First-principles data

At the M08-SO level, BaLaNiO6Sb [Cm] shows a magnetic moment of 0.20 Bohr magnetons per atom. According to PBEsol, Ba2BiDyO6 [Fm-3m] (under 2 GPa pressure) has a magnetic moment of 0.50 Bohr magnetons per atom. According to rMS-RPBEl, NdCuSn3 [I4mm] (remark: not the ground state) has a magnetic moment of 0.74 Bohr magnetons per atom. According to LDA, MnNi7 [Fm-3m] (at 16 GPa) has a magnetic moment of 0.80 Bohr magnetons per atom.